{"formula": "LiNbO3", "sg": "C2/c, #15", "xc": "r2SCAN meta-GGA", "average Bader charge of Li [e]": 0.91, "average Bader charge of Nb [e]": 2.83, "average Bader charge of O [e]": -1.25}
{"formula": "Al3Au2La", "sg": "P6/mmm, #191", "xc": "r2SCAN meta-GGA", "V_zz(La) [×10²¹ V/m²]": 7.05, "η_Q(La)": 0.00, "modulus of the lanthanum nuclear quadrupole coupling e²Qq/h [MHz]": 35.1, "highest La NQR frequency [MHz]": 7.53, "V_zz(Al) [×10²¹ V/m²]": 0.79, "η_Q(Al)": 0.54}
{"formula": "Ca2PuSrTe4", "sg": "P2/m, #10", "xc": "r²SCAN+rVV10", "⟨V_Bader⟩(Sr) [Å3]": 19.9, "⟨V_Bader⟩(Ca) [Å3]": 14.9, "⟨V_Bader⟩(Pu) [Å3]": 25.2, "⟨V_Bader⟩(Te) [Å3]": 47.7}
{"formula": "F6Ga2Mn", "sg": "C2/c, #15", "xc": "r²SCAN+U", "modulus of the gallium nuclear quadrupole coupling e²Qq/h [MHz]": 50.6, "highest Ga NQR frequency [MHz]": 25.5}
{"formula": "Au2Al", "sg": "Pnma", "xc": "r2SCAN meta-GGA", "ρλ along the worst axis [×10⁻¹⁶ Ω m²]": 22.6}
{"formula": "Ag2Ba6PtRh", "sg": "P21/c, #14", "xc": "r2SCAN meta-GGA", "V_zz(Rh) [×10²¹ V/m²]": -0.92, "η_Q(Rh)": 0.83, "V_zz(Ag) [×10²¹ V/m²]": 2.79, "η_Q(Ag)": 0.39}
{"formula": "AlCu2GeLa", "sg": "P4/nmm, #129", "xc": "r2SCAN meta-GGA", "modulus of rigidity [GPa]": 58.0, "E-modulus [GPa]": 146, "Poisson's ratio": 0.25, "crystallographic density D_x [g/cm³]": 6.65, "K [GPa]": 98.6, "universal anisotropy index A^U": 0.43}
{"formula": "Li2Sn(OH)6·2H2O", "sg": "P21/c, #14", "case": "119Sn Mössbauer spectroscopy", "xc": "r²SCAN+rVV10", "isomer shift (IS) at the Sn site relative to CaSnO3 or SnO2 [mm/s]": 0.06, "quadrupole splitting ΔE_Q of Sn [mm/s]": 0.30, "V_zz(Sn) [×10²¹ V/m²]": -3.17, "η_Q(Sn)": 0.94}
{"formula": "C14H18Cl2N2PdS2", "sg": "P21/c", "xc": "HSE06 hybrid DFT", "computed E_g^dir [eV]": 2.70, "computed band-gap energy (incl. SOC) [eV]": 2.63}
{"formula": "BiHfTi2", "sg": "P4/mmm, #123", "xc": "r2SCAN meta-GGA", "real dielectric function ε_1(633 nm)": 7.9, "imaginary part of the dielectric constant at a wavelength of 633 nm": 26}
{"formula": "SrAg10Zn2", "sg": "Fmmm", "xc": "r2SCAN meta-GGA", "σ_abs/V for a small spherical nanoparticle in water at λ = 400–700 nm [μm²/μm³]": 23, "σ_abs/V for a small spherical nanoparticle in water at λ = 700–1350 nm [μm²/μm³]": 2.0}
{"formula": "AcRbS4V", "sg": "P21/m, #11", "xc": "r²SCAN+rVV10", "energy above the convex hull [meV per atom]": 53, "E_coh [eV per atom]": 4.84, "crystallographic density D_x [g/cm³]": 4.14, "formation energy with SOC [eV per atom]": -1.706}